Simulation summary

CaScGaS4 in Imma was studied in r2SCAN, where its ΔEf equals -1.70 eV/atom. BaSrFeO4 in Cmcm was studied in HSE06, where its largest absolute integrated magnetization in any Fe atomic sphere equals 3.52 μ_B. Ba4InSi in P-1 was studied in r2SCAN, where its μ0M equals 0.001 T and its spin polarization at the Fermi level equals 85 %. Within r²SCAN+rVV10, AuIn2Se in Cmc21 is found to have a mean Bader basin volume V_Bader of Au of 25.5 Å3, a mean Bader basin volume V_Bader of In of 22.2 Å3 and a mean Bader basin volume V_Bader of Se of 32.8 Å3. Within r2SCAN, Pd2Si3 in P63/mmc is found to have a nearest-neighbour Pd–Si distance of 2.43 angstrom. Within r2SCAN, V6PtGa5 in Immm is found to have a partial DOS of V 3d states at EF per eV and V atom of 0.51, a partial DOS of Pt 5d states at EF per eV and Pt atom of 0.20, a partial DOS of Ga 4s states at EF per eV and Ga atom of 0.016 and a partial DOS of Ga 4p states at EF per eV and Ga atom of 0.12. Within r2SCAN, Sc3IrO in R-3c is found to have a nearest-neighbour Sc–O distance of 2.21 angstrom and a nearest-neighbour Sc–Ir distance of 2.58 angstrom. Within r2SCAN, the 121Sb Mössbauer spectrum of CaSbO2I in P21/m is found to have an isomer shift (IS) at the Sb site relative to InSb of -4.92 mm/s, an eQV_zz(Sb) of 14.26 mm/s, an electric field gradient (EFG) Vzz at antimony nuclei of -32.5 ×10²¹ V/m² and an EFG asymmetry parameter η at the Sb site of 0.60. CsRbCl6 in P2/m was studied in r²SCAN+rVV10, where its mean Bader basin volume V_Bader of Cs equals 35.1 Å3, its mean Bader basin volume V_Bader of Rb equals 27.9 Å3 and its mean Bader basin volume V_Bader of Cl equals 28.5 Å3. CrNi2Rh in P4/mmm was studied in r2SCAN, where its R at λ = 450 nm equals 70 %, its R at λ = 550 nm equals 69 %, its R at λ = 633 nm equals 67 % and its R at λ = 650 nm equals 66 %. FeP4O12 in P21 was studied in HSE06, where its calculated energy band gap equals 1.41 eV. V2Rh5Ga in Pbam was studied in r2SCAN, where its ΔEf equals -0.51 eV/atom. Within r²SCAN with spin–orbit coupling, Ca(HF2)2 in Fddd is found to have a valence-band spin splitting of 0.00 meV, an α (VB spin splitting) of 0.00 eV Å, a conduction band spin-splitting energy of 0.00 meV and a conduction band spin splitting parameter αc of 0.00 eV Å. Within r²SCAN+U, Cs3Pu2Cl8 in P-1 is found to have a ΔE_hull of 22 meV/atom and a volumetric mass density of 3.86 g/cc. Within r2SCAN, V5W4Mn in P4/mmm is found to have a normalized volume derivative of the magnetic moment, (V/M)(dM/dV) of 3.40 and an incompressibility K of 201 GPa. BaPt2ZnIn in I-4m2 was studied in r2SCAN (remark: metallic, and in good metals electrons carry most of the heat), where its bulk modulus divided by modulus of rigidity equals 3.93, its longitudinal wave velocity equals 3.31 km/s, its transverse elastic wave velocity vt equals 1.44 km/s, its vm equals 1.63 km/s, its Debye temperature θD equals 171 K and its minimal lattice thermal conductivity (k_min) equals 0.43 W/(m K).